Relaxed structures from a DFT study of a Ga vacancy near the interface of pseudomorphic Al0.5Ga0.5N on GaN(0001)

They can include metastable forms and reference structures, such as a clean host or a free molecule. Learned potentials proposed many of the starting structures, and made any amorphous part.

A periodic cell (Al80Ga239N320, charge +2, net moment 1 μB), relaxed in HSE06:
639
Lattice="12.7344 11.0283 0 -12.7344 11.0283 0 0 0 25.6158" pbc="T T T"
N -0.003 1.84 0.726
N -4.785 4.596 0.678
N -1.595 4.598 0.725
N 1.585 4.596 0.682
N 4.772 4.598 0.728
N -6.38 7.35 0.67
N -3.189 7.355 0.722
N -0.008 7.354 0.682
N 3.18 7.357 0.728
N 6.359 7.355 0.687
N -11.145 10.109 0.718
N -7.97 10.106 0.671
N -4.781 10.111 0.723
N -1.599 10.111 0.683
N 1.588 10.116 0.729
N 4.767 10.114 0.684
N 7.955 10.114 0.73
N 11.137 10.109 0.683
N -9.558 12.866 0.68
N -6.371 12.868 0.726
N -3.191 12.867 0.687
N -0.003 12.873 0.727
N 3.175 12.873 0.68
N 6.362 12.871 0.727
N 9.543 12.867 0.683
N -4.783 15.624 0.688
N -1.593 15.626 0.728
N 1.583 15.627 0.678
N 4.768 15.629 0.715
N -3.186 18.383 0.732
N -0.006 18.379 0.68
N 3.177 18.381 0.718
Ga -3.194 3.676 1.334
Ga 0 3.68 1.349
Ga 3.173 3.674 1.335
Ga -4.788 6.433 1.329
Ga -1.593 6.438 1.347
Ga 1.581 6.432 1.336
Ga -9.552 9.193 1.345
Ga -6.38 9.187 1.327
Ga -3.185 9.194 1.347
Ga -0.01 9.189 1.337
Ga 6.357 9.191 1.34
Ga -7.97 11.943 1.331
Ga -4.777 11.95 1.349
Ga -1.601 11.947 1.339
Ga 4.764 11.949 1.338
Ga 11.133 11.946 1.336
Ga -11.142 11.95 1.345
Ga -3.193 14.704 1.34
Ga 3.173 14.707 1.337
Ga 6.365 14.712 1.346
Ga -4.787 17.461 1.341
Ga 1.581 17.461 1.339
Ga 4.773 17.466 1.346
Ga -0.009 20.217 1.335
Ga 4.774 6.438 1.352
Ga 3.183 9.196 1.351
Ga 9.551 9.196 1.352
Ga 1.592 11.955 1.352
Ga 7.959 11.954 1.351
Ga -6.369 14.707 1.351
Ga 0 14.711 1.354
Ga -1.591 17.466 1.354
N -3.188 3.675 3.294
N 0 3.677 3.303
N 3.18 3.675 3.295
N -4.78 6.433 3.29
N -1.592 6.435 3.301
N 1.588 6.433 3.296
N 4.776 6.435 3.306
N -9.552 9.189 3.301
N -6.372 9.189 3.289
N -3.183 9.192 3.301
N -0.003 9.19 3.296
N 3.184 9.193 3.306
N 6.364 9.191 3.3
N 9.552 9.192 3.307
N -11.143 11.947 3.301
N -7.963 11.945 3.292
N -4.775 11.949 3.303
N -1.593 11.949 3.3
N 4.77 11.949 3.299
N 7.959 11.949 3.306
N 11.139 11.945 3.296
N 1.592 11.952 3.309
N -6.367 14.706 3.306
N -3.185 14.706 3.301
N 0.002 14.708 3.311
N 3.178 14.706 3.299
N 6.364 14.708 3.302
N -4.778 17.462 3.3
N -1.59 17.463 3.311
N 1.588 17.46 3.3
N 4.773 17.462 3.303
N -0.003 20.216 3.297
Ga -0.002 1.837 3.93
Ga -4.775 4.597 3.929
Ga -1.594 4.595 3.928
Ga 1.591 4.595 3.933
Ga 4.772 4.594 3.931
Ga -6.367 7.354 3.928
Ga -3.186 7.352 3.926
Ga -0.001 7.352 3.932
Ga 3.181 7.351 3.931
Ga 6.366 7.353 3.937
Ga -11.145 10.11 3.929
Ga -7.96 10.11 3.93
Ga -4.779 10.108 3.926
Ga -1.593 10.11 3.933
Ga 1.589 10.109 3.93
Ga 4.775 10.11 3.935
Ga 7.958 10.109 3.934
Ga 11.143 10.11 3.936
Ga -9.552 12.866 3.931
Ga -6.371 12.865 3.929
Ga -3.185 12.867 3.934
Ga -0.003 12.869 3.937
Ga 3.183 12.87 3.939
Ga 6.366 12.867 3.929
Ga 9.552 12.867 3.934
Ga -4.777 15.625 3.936
Ga -1.593 15.623 3.939
Ga 1.591 15.626 3.942
Ga 4.772 15.623 3.933
Ga -3.186 18.381 3.934
Ga 0.001 18.382 3.941
Ga 3.18 18.381 3.934
N 0.002 1.835 5.891
N -4.771 4.594 5.888
N -1.589 4.593 5.889
N 1.594 4.594 5.891
N 4.776 4.594 5.891
N -6.364 7.352 5.887
N -3.181 7.351 5.886
N 0.002 7.351 5.891
N 3.185 7.351 5.891
N 6.37 7.351 5.896
N -11.142 10.108 5.89
N -7.957 10.109 5.888
N -4.774 10.108 5.887
N -1.59 10.109 5.892
N 1.593 10.108 5.891
N 4.778 10.108 5.894
N 7.963 10.106 5.895
N 11.145 10.107 5.896
N -9.55 12.865 5.891
N -6.366 12.866 5.889
N -3.182 12.867 5.894
N 0.001 12.871 5.903
N 3.186 12.87 5.903
N 6.371 12.864 5.89
N 9.555 12.864 5.894
N -4.773 15.624 5.896
N -1.587 15.622 5.905
N 1.594 15.623 5.909
N 4.775 15.62 5.899
N -3.181 18.38 5.896
N 0.006 18.378 5.905
N 3.182 18.378 5.899
Ga -3.178 3.674 6.52
Ga 0.002 3.673 6.521
Ga 3.185 3.674 6.521
Ga -4.771 6.432 6.517
Ga -1.59 6.431 6.519
Ga 1.594 6.431 6.521
Ga 4.777 6.431 6.523
Ga -9.55 9.194 6.52
Ga -6.365 9.191 6.518
Ga -3.183 9.188 6.518
Ga 0.002 9.188 6.521
Ga 3.186 9.187 6.521
Ga 6.372 9.188 6.524
Ga 9.555 9.189 6.53
Ga -11.141 11.946 6.524
Ga -7.958 11.947 6.52
Ga -4.776 11.946 6.52
Ga -1.593 11.945 6.521
Ga 1.593 11.943 6.52
Ga 4.783 11.944 6.519
Ga 7.965 11.945 6.523
Ga 11.147 11.945 6.526
Ga -6.367 14.703 6.521
Ga -3.184 14.703 6.525
Ga 0.004 14.706 6.54
Ga 3.185 14.706 6.535
Ga 6.375 14.701 6.517
Ga -4.772 17.462 6.527
Ga -1.592 17.463 6.527
Ga 1.595 17.46 6.537
Ga 4.782 17.463 6.516
Ga 0.004 20.221 6.525
N -3.174 3.67 8.48
N 0.006 3.671 8.483
N 3.188 3.673 8.481
N -4.767 6.43 8.476
N -1.586 6.429 8.481
N 1.597 6.43 8.481
N 4.781 6.431 8.485
N -9.547 9.194 8.483
N -6.361 9.19 8.476
N -3.18 9.188 8.481
N 0.004 9.187 8.482
N 3.189 9.187 8.485
N 6.376 9.187 8.485
N 9.561 9.186 8.496
N -11.138 11.942 8.488
N -7.955 11.948 8.479
N -4.772 11.946 8.483
N -1.59 11.944 8.483
N 1.596 11.941 8.485
N 4.786 11.942 8.481
N 7.968 11.942 8.487
N 11.151 11.94 8.488
N -6.364 14.703 8.483
N -3.18 14.703 8.488
N 0.011 14.708 8.527
N 3.184 14.706 8.517
N 6.38 14.698 8.479
N -4.766 17.461 8.49
N -1.588 17.462 8.492
N 1.599 17.454 8.518
N 4.787 17.462 8.478
N 0.007 20.217 8.486
Ga 0.005 1.834 9.119
Ga -4.759 4.593 9.105
Ga -1.584 4.591 9.113
Ga 1.598 4.592 9.111
Ga 4.776 4.592 9.113
Ga -3.176 7.348 9.11
Ga 0.006 7.347 9.109
Ga 3.187 7.346 9.113
Ga 6.373 7.349 9.114
Ga -6.351 7.355 9.106
Ga -11.14 10.107 9.125
Ga -7.95 10.113 9.109
Ga -4.771 10.107 9.111
Ga -1.588 10.103 9.108
Ga 1.595 10.098 9.112
Ga 4.785 10.101 9.11
Ga 7.967 10.104 9.118
Ga 11.154 10.107 9.127
Ga 0.001 12.849 9.105
Ga 3.194 12.847 9.097
Ga -9.546 12.865 9.112
Ga -6.366 12.865 9.112
Ga -3.182 12.863 9.111
Ga 6.378 12.86 9.111
Ga 9.562 12.862 9.114
Ga -4.776 15.623 9.112
Ga -1.602 15.63 9.116
Ga 1.601 15.625 9.146
Ga 4.8 15.628 9.097
Ga -3.18 18.379 9.128
Ga -0.002 18.389 9.112
Ga 3.204 18.39 9.103
N 0.005 1.83 11.082
N -4.75 4.592 11.066
N -1.581 4.589 11.075
N 1.6 4.593 11.07
N 4.775 4.592 11.076
N -3.173 7.347 11.072
N 0.011 7.35 11.069
N 3.188 7.346 11.077
N 6.379 7.347 11.075
N -6.347 7.354 11.063
N -11.144 10.097 11.093
N -7.942 10.115 11.066
N -4.768 10.107 11.074
N -1.584 10.103 11.071
N 1.596 10.102 11.078
N 4.789 10.098 11.072
N 7.97 10.099 11.084
N 11.162 10.099 11.095
N 0 12.843 11.076
N 3.201 12.837 11.063
N -9.544 12.863 11.071
N -6.363 12.866 11.074
N -3.176 12.866 11.074
N 6.378 12.857 11.077
N 9.568 12.858 11.076
N -4.774 15.625 11.074
N -1.608 15.633 11.09
N 4.812 15.625 11.061
N -3.169 18.372 11.1
N 0 18.389 11.076
N 3.215 18.395 11.062
N 1.608 15.624 11.233
Ga 3.276 14.655 11.642
Ga -3.165 3.667 11.71
Ga 0.012 3.671 11.702
Ga 3.185 3.671 11.711
Ga -4.761 6.429 11.706
Ga -1.58 6.428 11.698
Ga 1.596 6.426 11.71
Ga 4.782 6.429 11.701
Ga -9.528 9.208 11.71
Ga -6.359 9.189 11.71
Ga -3.178 9.184 11.698
Ga 0.003 9.18 11.709
Ga 3.193 9.182 11.699
Ga 6.378 9.18 11.713
Ga 9.564 9.188 11.716
Ga -11.133 11.945 11.708
Ga -7.954 11.948 11.711
Ga -4.775 11.944 11.699
Ga -1.602 11.927 11.71
Ga 1.601 11.932 11.697
Ga 4.799 11.924 11.707
Ga 7.978 11.94 11.702
Ga 11.154 11.938 11.724
Ga -6.369 14.703 11.7
Ga -3.204 14.697 11.711
Ga -0.062 14.663 11.654
Ga 6.408 14.698 11.692
Ga -4.771 17.458 11.717
Ga -1.574 17.472 11.736
Ga 4.803 17.47 11.697
Ga 1.614 17.559 11.675
Ga 0.007 20.212 11.754
N -9.504 9.212 13.65
Al 1.624 15.628 13.604
N 4.835 17.47 13.639
N -3.192 3.643 13.679
N 0.041 3.684 13.658
N 3.157 3.656 13.68
N -4.784 6.408 13.673
N -1.548 6.446 13.655
N 1.569 6.413 13.68
N 4.814 6.451 13.658
N -6.386 9.17 13.678
N -3.144 9.206 13.654
N -0.022 9.173 13.681
N 3.22 9.208 13.658
N 6.349 9.17 13.684
N 9.6 9.198 13.675
N -7.981 11.934 13.677
N -1.615 11.932 13.686
N 4.757 11.926 13.682
N 11.132 11.901 13.697
N -11.105 11.954 13.664
N -4.741 11.964 13.656
N 1.629 11.97 13.661
N 8.005 11.954 13.661
N -6.336 14.724 13.655
N -3.214 14.686 13.685
N 0.023 14.716 13.664
N 3.197 14.67 13.659
N 6.424 14.712 13.65
N -4.79 17.444 13.69
N -1.514 17.479 13.721
N 1.608 17.456 13.674
N -0.003 20.136 13.756
Al 3.196 12.855 14.237
Ga 4.82 15.637 14.238
Ga 0.015 1.832 14.281
Al -4.745 4.591 14.251
Ga -1.574 4.592 14.273
Al 1.597 4.591 14.261
Ga 4.776 4.595 14.274
Al -6.344 7.349 14.26
Ga -3.166 7.35 14.27
Al 0.008 7.347 14.259
Ga 3.191 7.349 14.273
Al 6.371 7.349 14.261
Ga -11.114 10.102 14.288
Al -7.948 10.113 14.264
Ga -4.767 10.107 14.272
Al -1.588 10.101 14.255
Ga 1.6 10.102 14.271
Al 4.784 10.099 14.253
Ga 7.975 10.103 14.279
Al 11.168 10.08 14.289
Al -9.545 12.864 14.262
Ga -6.364 12.869 14.274
Al -3.19 12.859 14.257
Ga 0.007 12.857 14.261
Ga 6.391 12.86 14.265
Al 9.571 12.851 14.263
Al -4.786 15.624 14.259
Ga -1.607 15.622 14.269
Ga -3.17 18.38 14.288
Al 0.081 18.313 14.353
Ga 3.241 18.394 14.353
N -4.767 4.573 16.149
N 3.151 12.862 16.146
N 0.035 1.849 16.239
N -1.548 4.611 16.232
N 1.56 4.579 16.158
N 4.795 4.62 16.233
N -6.335 7.325 16.153
N -0.022 7.339 16.157
N 6.334 7.337 16.159
N -3.128 7.37 16.229
N 3.211 7.377 16.232
N 11.152 10.036 16.187
N -11.097 10.127 16.244
N -7.958 10.139 16.155
N -4.735 10.127 16.23
N -1.616 10.089 16.154
N 1.622 10.146 16.233
N 4.746 10.085 16.154
N 8.001 10.118 16.24
N -3.221 12.843 16.159
N 9.537 12.829 16.161
N -9.58 12.855 16.159
N -6.33 12.9 16.233
N 0.03 12.914 16.23
N 6.408 12.88 16.231
N -4.834 15.616 16.157
N -1.633 15.631 16.233
N 4.86 15.645 16.204
N -3.145 18.391 16.248
N 3.385 18.491 16.209
N 0.096 18.196 16.41
Ga -3.161 3.66 16.802
Al 0.013 3.676 16.8
Ga 3.17 3.675 16.805
Ga -4.75 6.429 16.8
Al -1.572 6.435 16.798
Ga 1.586 6.427 16.804
Al 4.773 6.44 16.8
Al -9.504 9.189 16.765
Ga -6.375 9.183 16.785
Al -3.178 9.186 16.795
Ga -0.004 9.181 16.804
Al 3.185 9.193 16.799
Ga 6.368 9.179 16.808
Al 9.567 9.188 16.817
Al -4.786 11.941 16.798
Ga -1.636 11.908 16.807
Ga 4.81 11.901 16.803
Al 7.983 11.942 16.801
Ga 11.154 11.924 16.809
Al -11.126 11.954 16.802
Ga -7.961 11.96 16.803
Al 1.591 11.955 16.809
Al -6.385 14.713 16.802
Ga -3.282 14.677 16.813
Al 6.449 14.707 16.789
Ga -4.801 17.46 16.812
Al 4.798 17.512 16.766
Al -0.299 14.596 16.913
Ga 3.513 14.551 16.892
Al -1.65 17.423 16.864
Ga 0.06 20.212 16.869
N 0.954 17.229 17.086
N 1.297 17.439 18.455
N 0.03 3.699 18.694
N -1.559 6.455 18.692
N 4.795 6.459 18.693
N -9.531 9.24 18.674
N -6.407 9.174 18.75
N -3.154 9.21 18.689
N 3.21 9.219 18.691
N 9.569 9.216 18.708
N -11.114 11.976 18.696
N -4.752 11.966 18.691
N 1.612 11.975 18.692
N 7.984 11.974 18.694
N -6.348 14.728 18.695
N -0.02 14.704 18.704
N 3.122 14.71 18.725
N 6.391 14.73 18.681
N -1.642 17.476 18.73
N 4.8 17.478 18.67
N -3.218 3.66 18.759
N 3.144 3.664 18.763
N -4.808 6.414 18.759
N 1.554 6.42 18.762
N -0.037 9.177 18.761
N 6.323 9.181 18.764
N -7.996 11.94 18.764
N -1.636 11.928 18.759
N 4.728 11.945 18.754
N 11.102 11.938 18.765
N -3.243 14.682 18.766
N -4.838 17.446 18.767
N -0.054 20.233 18.797
Ga 3.184 18.421 19.189
Ga 0.004 1.851 19.338
Al -4.777 4.598 19.332
Ga -1.585 4.603 19.336
Al 1.58 4.596 19.335
Ga 4.769 4.605 19.339
Al -0.011 7.349 19.335
Al -6.373 7.358 19.319
Ga -3.177 7.356 19.334
Ga 3.181 7.36 19.337
Al 6.336 7.356 19.34
Ga -11.136 10.136 19.344
Al -7.966 10.117 19.321
Ga -4.776 10.111 19.329
Al -1.608 10.096 19.337
Ga 1.593 10.106 19.339
Al 4.758 10.109 19.338
Ga 7.952 10.124 19.344
Al 3.157 12.848 19.348
Al -9.562 12.872 19.335
Ga -6.37 12.875 19.338
Al -3.211 12.855 19.343
Ga 6.374 12.878 19.338
Al 9.54 12.871 19.336
Al -4.813 15.624 19.346
Al 1.525 15.626 19.259
Ga 4.803 15.662 19.346
Al -0.124 18.429 19.33
Al 11.111 10.131 19.35
Ga -0.009 12.834 19.365
Ga -1.652 15.64 19.384
Ga -3.239 18.402 19.364
N 1.535 15.629 21.145
N -4.823 4.577 21.22
N 1.548 4.58 21.226
N -6.419 7.333 21.209
N -0.044 7.338 21.225
N 6.318 7.34 21.23
N -8.005 10.088 21.212
N -1.635 10.094 21.225
N 4.727 10.101 21.225
N 11.089 10.095 21.236
N -3.228 12.848 21.228
N -9.595 12.85 21.226
N 3.132 12.861 21.22
N 9.505 12.851 21.226
N -4.823 15.608 21.233
N -0.056 18.36 21.201
N 3.166 18.385 21.184
N 0.02 1.86 21.296
N -1.57 4.617 21.294
N 4.796 4.619 21.297
N -3.163 7.372 21.292
N 3.204 7.378 21.295
N -11.126 10.133 21.294
N -4.754 10.128 21.289
N 1.613 10.136 21.293
N 7.974 10.135 21.299
N -6.346 12.886 21.296
N 0.02 12.889 21.3
N 6.385 12.891 21.291
N -1.583 15.642 21.311
N 4.789 15.642 21.28
N -3.177 18.406 21.312
Al -9.562 9.189 21.831
Ga 3.151 14.716 21.85
Ga 1.562 17.467 21.845
Al 4.754 17.476 21.829
Ga -3.202 3.676 21.866
Al -0.003 3.684 21.868
Ga 3.163 3.674 21.868
Ga -4.799 6.432 21.86
Al -1.595 6.44 21.867
Ga 1.572 6.431 21.868
Al 4.767 6.441 21.872
Ga -6.388 9.187 21.857
Al -3.189 9.195 21.866
Ga -0.019 9.186 21.87
Al 3.179 9.198 21.871
Ga 6.344 9.192 21.873
Al 9.539 9.203 21.881
Ga -7.981 11.941 21.862
Al -4.784 11.949 21.869
Ga -1.618 11.94 21.878
Ga 4.757 11.95 21.871
Al -11.146 11.958 21.869
Al 1.587 11.952 21.877
Al 7.955 11.958 21.871
Ga 11.123 11.951 21.872
Al -6.377 14.709 21.873
Ga -3.219 14.694 21.884
Al -0.006 14.717 21.859
Al 6.365 14.712 21.867
Ga -4.808 17.459 21.882
Al -1.61 17.472 21.876
Ga -0.023 20.224 21.863
N -9.526 9.201 23.731
N 0.032 14.733 23.748
N 4.789 17.49 23.727
N -3.227 3.661 23.821
N 0.027 3.699 23.761
N 3.142 3.659 23.823
N -4.822 6.417 23.815
N 1.55 6.418 23.823
N -1.565 6.457 23.759
N 4.802 6.458 23.764
N -6.41 9.172 23.812
N -3.156 9.214 23.758
N -0.041 9.176 23.823
N 3.21 9.217 23.762
N 6.323 9.177 23.826
N 9.574 9.216 23.769
N -8.002 11.926 23.818
N -1.632 11.933 23.827
N 4.73 11.936 23.821
N 11.1 11.932 23.826
N -11.115 11.968 23.76
N -4.748 11.969 23.761
N 1.619 11.974 23.762
N 7.983 11.974 23.762
N -6.341 14.726 23.764
N -3.227 14.687 23.832
N 3.132 14.695 23.802
N 6.389 14.732 23.756
N -4.821 17.444 23.832
N 1.546 17.444 23.797
N -1.566 17.487 23.762
N -0.044 20.199 23.816
Ga -0.001 1.845 24.393
Al -4.788 4.598 24.397
Ga -1.594 4.602 24.391
Al 1.581 4.596 24.401
Ga 4.771 4.601 24.395
Al -6.385 7.352 24.386
Ga -3.188 7.358 24.388
Al -0.012 7.353 24.401
Ga 3.18 7.359 24.394
Al 6.352 7.355 24.407
Ga -11.142 10.111 24.382
Al -7.974 10.104 24.387
Ga -4.779 10.113 24.389
Al -1.603 10.109 24.403
Ga 1.589 10.116 24.397
Al 4.762 10.113 24.404
Ga 7.953 10.119 24.398
Al 11.13 10.111 24.402
Al -9.562 12.866 24.399
Ga -6.372 12.869 24.392
Al -3.197 12.865 24.408
Ga -0.002 12.876 24.394
Al 3.17 12.873 24.399
Ga 6.364 12.876 24.395
Al 9.539 12.869 24.402
Al -4.791 15.623 24.41
Ga -1.594 15.631 24.394
Al 1.578 15.629 24.399
Ga 4.767 15.637 24.379
Ga -3.19 18.389 24.399
Al -0.013 18.382 24.399
Ga 3.177 18.386 24.384
